[DFT-HSE06] monoclinic InAl7N8 (space group Cm, #8), Sr atom occupying an Al lattice site, atomically ordered alloy, substitution at the 2a Wyckoff site, 4 neighbouring N atoms, average site–N distance 1.91 Å: minimum Sr–N interatomic distance in charge state +1 = 2.32 Å, strontium displacement from the lattice site in the +1 charge state = 0.14 Å, minimum Sr–N interatomic distance in charge state 0 = 2.33 Å, strontium displacement from the lattice site in the 0 charge state = 0.13 Å, minimum Sr–N interatomic distance in charge state -1 = 2.31 Å, strontium displacement from the lattice site in the -1 charge state = 0.06 Å